Simulation summary

compound; symmetry; functional; result
CsK2TlBr6; R3; r2SCAN+rVV10; "average Bader volume of Cs 39.9 Å³; average Bader volume of K 22.4 Å³; average Bader volume of Tl 19.8 Å³; average Bader volume of Br 43.9 Å³"
LaYMgAg; F-43m, cubic; r2SCAN; "average Bader volume of La 27.8 Å³; average Bader volume of Y 21.7 Å³; average Bader volume of Mg 26.1 Å³; average Bader volume of Ag 35.4 Å³"
Rb3Tl2US6; C2/m; r2SCAN+rVV10; "average Bader volume of Rb 27.9 Å³; average Bader volume of Tl 27.3 Å³; average Bader volume of U 17.9 Å³; average Bader volume of S 31.4 Å³"
Rb3Y3NpS8; R-3m; r2SCAN+rVV10; "average Bader volume of Rb 28.0 Å³; average Bader volume of Y 14.6 Å³; average Bader volume of Np 19.1 Å³; average Bader volume of S 33.7 Å³"
Hf4CoAg; P4/mmm, tetragonal; r2SCAN; "average Bader volume of Hf 18.4 Å³; average Bader volume of Co 18.4 Å³; average Bader volume of Ag 23.0 Å³"
yttrium selenide fluoride; Cmcm, orthorhombic; r2SCAN; "average Bader volume of Y 13.9 Å³; average Bader volume of Se 37.8 Å³; average Bader volume of F 14.0 Å³"
Mg2Pd9Bi; P4/mmm; r2SCAN; "average Bader volume of Mg 5.4 Å³; average Bader volume of Pd 17.9 Å³; average Bader volume of Bi 18.2 Å³"
BiMnTeO6; P21/c; r2SCAN+U; "average Bader volume of Bi 18.1 Å³; average Bader volume of Mn 8.0 Å³; average Bader volume of Te 8.5 Å³; average Bader volume of O 13.8 Å³"
2H-LiNbS2; P63/mmc; r2SCAN; "average Bader volume of Li 3.4 Å³; average Bader volume of Nb 13.5 Å³; average Bader volume of S 23.2 Å³"
tetrapotassium divanadate; C2/m, monoclinic; r2SCAN; "average Bader volume of K 19.9 Å³; average Bader volume of V 7.7 Å³; average Bader volume of O 18.7 Å³"
C6H6Cl2CuN4; P-1, triclinic; r2SCAN+rVV10; "average Bader volume of Cu 11.2 Å³; average Bader volume of C 10.0 Å³; average Bader volume of N 12.2 Å³; average Bader volume of H 6.0 Å³; average Bader volume of Cl 30.1 Å³"
RuRhGaSn; F-43m, cubic; r2SCAN; "average Bader volume of Ru 17.1 Å³; average Bader volume of Rh 16.9 Å³; average Bader volume of Ga 11.9 Å³; average Bader volume of Sn 14.6 Å³"